First-principles data

At the r²SCAN level, the La6TaO12 (21-34) surface (space group R-3) (outermost layer 2 O, subsurface La6TaO8) shows a tensile surface stress averaged over directions of 0.6 N/m.